hybrid DFT (HSE06) predicts that an Au-on-Cd substitution in CdGe$_2$O$_5$ (P-1) (substitution level 1/4) has a calculated widest gap near the Fermi level of 2.321 eV, a calculated gap between filled and empty levels of 2.321 eV, a net spin moment of the cell of 1 μB and a largest spin moment on one atom of 0.568 μB. r²SCAN50 predicts that MgTi$_2$O$_5$ (C2/c) has a calculated widest gap near the Fermi level of 7.896 eV and a calculated gap between filled and empty levels of 7.896 eV. As measured, MgTi2O5 (pseudobrookite, Cmcm) has a band gap of 3.4 eV. hybrid DFT (HSE06) predicts that a neutral vacant P site in In$_3$GaP$_2$As$_2$ (Fmm2) (32-atom supercell) has a calculated widest gap near the Fermi level of 0.690 eV and a calculated gap between filled and empty levels of 0.000 eV. HSE06+D3 predicts that tetragonal H$_4$NI has a calculated widest gap near the Fermi level of 4.811 eV and a calculated gap between filled and empty levels of 4.811 eV. DD-RSH-CAM predicts that a W-on-Ga substitution in corundum-type Ga$_2$O$_3$ (substitution level 1/16) has a calculated widest gap near the Fermi level of 3.776 eV, a calculated gap between filled and empty levels of 2.088 eV, a net spin moment of the cell of 3 μB and a largest spin moment on one atom of 1.726 μB. In experiments on undoped Ga2O3 (α, corundum, R-3c), the band gap is 5.1 eV. hybrid DFT (HSE06) gives ScAgZrSe$_4$ (Imma) a calculated widest gap near the Fermi level of 0.969 eV and a calculated gap between filled and empty levels of 0.969 eV. hybrid DFT (HSE06) gives Si$_4$C (C2) a calculated widest gap near the Fermi level of 1.093 eV and a calculated gap between filled and empty levels of 1.093 eV. In the lab, Si0.8C0.2 (alloy, amorphous) shows a band gap of 2.0 eV (film, plasma-deposited from SiH4 and C2H4). r²SCAN+rVV10 gives AcRhH$_6$ (R-3m) a calculated widest gap near the Fermi level of 2.658 eV and a calculated gap between filled and empty levels of 2.658 eV. hybrid DFT (HSE06) predicts that Ga$_2$Al$_3$N$_4$P (I-4m2) has a calculated widest gap near the Fermi level of 0.788 eV and a calculated gap between filled and empty levels of 0.788 eV. sX-LDA predicts that Zn$_4$SSe$_3$ (P-43m) has a calculated widest gap near the Fermi level of 2.417 eV and a calculated gap between filled and empty levels of 2.417 eV. WC predicts that an O-on-F substitution (6-fold site) in Cs$_2$NaAuF$_6$ (I4/mmm) (substitution level 1/18) has a calculated widest gap near the Fermi level of 2.557 eV and a calculated gap between filled and empty levels of 0.424 eV. r²SCAN+D3(BJ) predicts that orthorhombic SiS2 (Ibam) has a calculated widest gap near the Fermi level of 3.129 eV and a calculated gap between filled and empty levels of 3.129 eV. N12-SX predicts that a Cd-on-Hg substitution in Hg$_2$NiTeO$_6$ (R-3) (substitution level 1/8) (remark: not the ground state) has a calculated widest gap near the Fermi level of 1.891 eV, a calculated gap between filled and empty levels of 1.891 eV, a net spin moment of the cell of 8 μB and a largest spin moment on one atom of 1.738 μB. AM05 predicts that Si substituting for N (6-fold site) in wurtsalt ZnZrN2 (P3m1) (1 in 18) (remark: doubtful) has a calculated widest gap near the Fermi level of 0.881 eV. hybrid DFT (HSE06) gives Ru substituting for Nb (6-fold site) in Ba5Nb4O15 (P-3m1) (1 in 4) (remark: doubtful) a calculated widest gap near the Fermi level of 2.399 eV. When undoped Ba5Nb4O15 (layered perovskite, P-3m1) is measured, the band gap is 3.85 eV. DD-r²SCANH predicts that Bi substituting for Cd in Cu2CdSiS4 (Pmn21) (1 in 4) has a calculated widest gap near the Fermi level of 1.583 eV, a calculated gap between filled and empty levels of 1.583 eV, a net spin moment of the cell of 1 μB and a largest spin moment on one atom of 0.334 μB. In experiments on undoped Cu2CdSiS4 (wurtz-stannite, Pmn21), the band gap is 2.45 eV (300 K, indirect). r²SCAN+D3(BJ) gives a Ge-on-Ni substitution in O1-NiO$_2$ (P-3m1) (substitution level 1/9) a calculated widest gap near the Fermi level of 1.291 eV and a calculated gap between filled and empty levels of 1.291 eV. hybrid DFT (HSE06) predicts that K2RuF2Cl4 (C2/m) has a calculated widest gap near the Fermi level of 2.275 eV, a calculated gap between filled and empty levels of 2.275 eV and a largest spin moment on one atom of 1.352 μB. HSE06+D3(BJ) gives a neutral vacant Ag site (site 2 of 2) in AgPS$_4$ (P-1) (36-atom supercell) (remark: doubtful) a calculated widest gap near the Fermi level of 1.252 eV. HSE06+D3 predicts that an Al-on-Ga substitution in GaSBr (Pmn2$_1$) (substitution level 1/8) has a calculated widest gap near the Fermi level of 3.475 eV and a calculated gap between filled and empty levels of 3.475 eV. hybrid DFT (HSE06) predicts that a Sr-on-Cs substitution in CsKZnSn (P2$_1$/m) (substitution level 1/8) has a calculated widest gap near the Fermi level of 0.625 eV and a calculated gap between filled and empty levels of 0.000 eV. TASK predicts that a neutral Ga-on-Bi antisite in Ga2BiSbO8 (Cmmm) (48-atom cell) has a calculated widest gap near the Fermi level of 1.225 eV and a calculated gap between filled and empty levels of 0.000 eV. DFT (PBEsol) predicts that a neutral vacant As site in In$_4$P$_3$As (P-4m2) (32-atom supercell) has a calculated widest gap near the Fermi level of 0.340 eV and a calculated gap between filled and empty levels of 0.000 eV. DFT (PBEsol) gives a Ba-on-Cs substitution in CsCaBr$_3$ (Cmcm) (substitution level 1/6) a calculated widest gap near the Fermi level of 4.207 eV and a calculated gap between filled and empty levels of 0.000 eV. SG4 gives ZrGeO4 (C2/c) a calculated widest gap near the Fermi level of 3.949 eV and a calculated gap between filled and empty levels of 3.949 eV. PBEsol0 predicts that Ge$_3$Si (R3m) has a calculated widest gap near the Fermi level of 1.577 eV and a calculated gap between filled and empty levels of 1.577 eV. DFT (PBEsol) predicts that Ca substituting for Na in KNaTa2O6 (Fm-3m) (1 in 4) has a calculated widest gap near the Fermi level of 2.350 eV and a calculated gap between filled and empty levels of 0.000 eV. hybrid DFT (HSE06) gives Ge$_2$Si$_7$C (Imm2) a calculated widest gap near the Fermi level of 0.491 eV and a calculated gap between filled and empty levels of 0.491 eV. SCAN0 predicts that a Se-on-O substitution in anticotunnite Li$_2$O (substitution level 1/16) has a calculated widest gap near the Fermi level of 7.782 eV and a calculated gap between filled and empty levels of 7.782 eV. When undoped Li2O (Fm-3m) is measured, the band gap is 8.0 eV (single crystal). hybrid DFT (HSE06) predicts that a F-on-O substitution (2-fold site) in CaGa$_2$As$_2$O$_7$ (R32) (substitution level 1/21) has a calculated widest gap near the Fermi level of 3.906 eV, a calculated gap between filled and empty levels of 0.728 eV, a net spin moment of the cell of 1 μB and a largest spin moment on one atom of 0.060 μB. hybrid DFT (HSE06) predicts that Sc$_3$AlN$_4$ (Pmmm) has a calculated widest gap near the Fermi level of 1.346 eV and a calculated gap between filled and empty levels of 1.346 eV. hybrid DFT (HSE06) gives a neutral native Se interstitial in Sr$_2$YAgSe$_4$ (P2/m) (32-atom supercell) a calculated widest gap near the Fermi level of 1.801 eV and a calculated gap between filled and empty levels of 1.801 eV.